Q: What does r2SCAN+rVV10 give for the reaction Al-O + H2 → Al-H + H-O of one molecule with one Al-O bond in amorphous LaAlO3 (at one 1.81 Å bond picked as typical, with the attacked Al bonded to 5 O, and the leaving O to 2 Al and 1 La at angles of 114° and 125° to the bond, before the molecule comes) (remark: a learned potential made the glass)?
A: The Bader charge on the attacked Al atom is 2.50 e and the net atomic charge of the leaving O from Bader analysis is -1.62 e.

Task: estimate the r2SCAN+rVV10 result for the reaction Al-O + HF → Al-F + H-O of one molecule with one Al-O bond in MgAl2O4 glass (at one 1.84 Å bond picked for a low transition state, with the attacked Al bonded to 5 O, and the leaving O to 2 Al and 1 Mg at angles of 94° and 141° to the bond, before the molecule comes) (remark: a learned potential made the glass).
Answer: Bader charge on the attacked Al atom 2.49 e and net atomic charge of the leaving O from Bader analysis -1.64 e